We ran DD-PBE0 on HSE06 geometries on Hf on In's site next to Li on Zn's site in InGaZnO4 in P2/m (Ga and Zn ordered in rows, charge +1, spin 1/2, on the In site with 6 O at a mean 2.19 Å, about C1 symmetry, nucleus: Li with 5 O at 1.93 to 2.23 Å, part of the defect, 2.14 Å from the atom with the most spin) and found that its a_iso(⁷Li) is -2.16 MHz, its dipolar HFCC A_dip of ⁷Li (A∥ = A_iso + 2A_dip) is 2.15 MHz, its C_Q(⁷Li) is -0.12 MHz and its Voronoi spin population of the atom is -0.004 electrons.